First-principles data

Compound, Symmetry, System, Theory, Remark, Result
In2Si2O7, C2/m, "Pb substituting for In, 1 in 6", AM05, -, total magnetic moment per cell 0.987 Bohr magnetons; maximum local spin moment 0.249 Bohr magnetons
Sr4PbS5, I4/mmm, "Sb substituting for S (next to 6 Sr), 1 in 25", LDA, -, total magnetic moment per cell 0.960 Bohr magnetons; maximum local spin moment 0.512 Bohr magnetons
Sn2TiS2Se4, P-3m1, "P_Se (next to 3 Ti), 1 in 16", HSE06+D3(BJ), doubtful, total magnetic moment per cell 0.000 Bohr magnetons; maximum local spin moment 0.000 Bohr magnetons
Al6C3N2, R-3m, "Co_Al (next to 3 C), 1 in 18", r2SCAN, "doubtful: the moment doesn't fit the electron count, so bands are partly filled on this k-mesh", total magnetic moment per cell 1.625 Bohr magnetons; maximum local spin moment 1.374 Bohr magnetons
tungsten dinitride (WN2), Fd-3m, "Nb_W, 1 in 8", r2SCAN+D3(BJ)-ATM, doubtful, total magnetic moment per cell 0.000 Bohr magnetons; maximum local spin moment 0.000 Bohr magnetons
Al4GaScN6, P3m1, "neutral V_Al (site 4 of 4), 36-atom cell", TASK, -, total magnetic moment per cell 3 Bohr magnetons; maximum local spin moment 0.545 Bohr magnetons
In2Sc2Y3N7, R3m, "neutral H_i, 42-atom cell", r2SCAN+D3(BJ), doubtful, total magnetic moment per cell 0.374 Bohr magnetons; maximum local spin moment 0.029 Bohr magnetons
AlGa2As3, R3, "Ge_Al (site 1 of 2), 1 in 8", r2SCAN, doubtful, total magnetic moment per cell 0.250 Bohr magnetons; maximum local spin moment 0.033 Bohr magnetons
copper nitride (Cu3N), Pm-3m, "Sc_Cu, 1 in 24", HSE06, doubtful, total magnetic moment per cell 0.249 Bohr magnetons; maximum local spin moment 0.014 Bohr magnetons
CuYSrSeTe2, Cmcm, "Ni_Cu, 1 in 6", r2SCAN, -, total magnetic moment per cell 1 Bohr magnetons; maximum local spin moment 0.892 Bohr magnetons
MoS2Cl3, P21/c, "neutral V_Cl (site 2 of 3), 24-atom cell", r2SCAN+D3(BJ), -, total magnetic moment per cell 1 Bohr magnetons; maximum local spin moment 0.807 Bohr magnetons
BaZrN2, I-42d, "C substituting for N, 6.25% C", mBEEF, -, total magnetic moment per cell 0.998 Bohr magnetons; maximum local spin moment 0.298 Bohr magnetons
ScZnGaO4, Imma, "Cd substituting for Ga, 1 in 4", r2SCAN, -, total magnetic moment per cell 1 Bohr magnetons; maximum local spin moment 0.165 Bohr magnetons
nickel stannate (NiSnO3), R3c, "Fe_Ni, 1 in 8", mBEEF, -, total magnetic moment per cell 2.074 Bohr magnetons; maximum local spin moment 3.681 Bohr magnetons
chalcopyrite cadmium silicon arsenide, -, "Ni_Cd, 1 in 8", r2SCAN, -, total magnetic moment per cell 1.924 Bohr magnetons; maximum local spin moment 1.031 Bohr magnetons
Ta4Co7Ag, R-3m, "neutral Co vacancy (next to 6 Co), 36-atom cell", r2SCAN, doubtful: two programs disagree under PBEsol, total magnetic moment per cell 36.47 Bohr magnetons
Sr2ScRuO6, C2/m, "neutral O vacancy (5-fold site), 30-atom cell", r2SCAN+D3(BJ), not the ground state, total magnetic moment per cell 9 Bohr magnetons; maximum local spin moment 2.015 Bohr magnetons
strontium scandate (SrSc2O4), Cmcm, "K_Sr, 1 in 6", r2SCAN, -, total magnetic moment per cell 1 Bohr magnetons; maximum local spin moment 0.391 Bohr magnetons
β-strontium orthosilicate, -, "Rh_Sr (17-fold site), 1 in 8", TPSS, -, total magnetic moment per cell 3 Bohr magnetons; maximum local spin moment 2.231 Bohr magnetons
MoW3S7Te, P3m1, "Cl_S (site 2 of 7), 1 in 28", rVV10, doubtful, total magnetic moment per cell 0.164 Bohr magnetons; maximum local spin moment 0.048 Bohr magnetons
FeMnSi, P3m1, "neutral Mn_Fe (next to 2 Mn and 6 Si), 36-atom cell", LDA, "not the ground state; doubtful: the moment doesn't fit the electron count, so bands are partly filled on this k-mesh", total magnetic moment per cell 14.22 Bohr magnetons; maximum local spin moment 2.125 Bohr magnetons
Ga2NiCo2IrFe2, P-4m2, "neutral Ni_Ga, 32-atom cell", BEEF-vdW, doubtful, total magnetic moment per cell 35.45 Bohr magnetons
Zn3S2Se, I-4m2, "In_Zn (next to 4 S), 1 in 15", LDA, doubtful, total magnetic moment per cell 0.003 Bohr magnetons; maximum local spin moment 0.000 Bohr magnetons
SnNiFeO4, Imma, "Cu_Fe, 1 in 4", HSE06, -, total magnetic moment per cell 5 Bohr magnetons; maximum local spin moment 4.102 Bohr magnetons
InCrO2, R-3m, "Ni substituting for Cr, 1 in 7", r2SCAN, "doubtful: the moment doesn't fit the electron count, so bands are partly filled on this k-mesh", total magnetic moment per cell 19.33 Bohr magnetons; maximum local spin moment 2.531 Bohr magnetons
MnSrCs2Br6, P-3m1, "neutral V_Br, 30-atom cell", PBEsol, -, total magnetic moment per cell 14 Bohr magnetons; maximum local spin moment 4.296 Bohr magnetons
cadmium cyanamide (CdCN2), R-3m, "Mn_Cd, 25% Mn", TM, -, total magnetic moment per cell 1 Bohr magnetons; maximum local spin moment 0.918 Bohr magnetons
FeCl4, Cmmm, "neutral Cl vacancy (2-fold site), 40-atom cell", r2SCAN+rVV10, "doubtful: the moment doesn't fit the electron count, so bands are partly filled on this k-mesh", total magnetic moment per cell 2.142 Bohr magnetons; maximum local spin moment 3.581 Bohr magnetons
monocalcium aluminate (CaAl2O4), P21/m, "Mo_Ca, 1 in 4", r2SCAN+D3(BJ)-ATM, -, total magnetic moment per cell 4 Bohr magnetons; maximum local spin moment 2.407 Bohr magnetons
BaSi2TeO8, C2/m, "Al substituting for Si, 1 in 6", r2SCAN+D3(BJ), -, total magnetic moment per cell 1 Bohr magnetons; maximum local spin moment 0.749 Bohr magnetons
hexagonal YGaO3, P63cm, "Se substituting for Ga, 1 in 6", HLE17, -, total magnetic moment per cell 1.008 Bohr magnetons
MnGe2Cl6, C2/m, "neutral V_Cl (1-fold site), 27-atom cell", LDA, -, total magnetic moment per cell 14.04 Bohr magnetons; maximum local spin moment 4.395 Bohr magnetons